Ti6W3Ni2Pd (space group Immm, no. 71) was studied in PBEsol, where its computed bandgap equals 0.00 eV.
Within HSE06, ZrGaSi2 (space group I4/mmm, no. 139) is found to have a computed bandgap of 0.00 eV.
C2HgN2Se2 (space group P21/c, no. 14) was studied in evGW@r²SCAN, where its computed bandgap equals 4.91 eV.
ordered In0.5Al0.5P (space group P3m1, no. 156) (-0.75% uniaxial strain along [0001]) was studied in MS2, where its computed bandgap equals 1.86 eV. When In0.5Al0.5P (alloy, F-43m) is measured, the smallest direct gap is 2.61 eV (film, 6e+17 carriers per cm³, p-type cladding layer in laser structure, photoreflectance).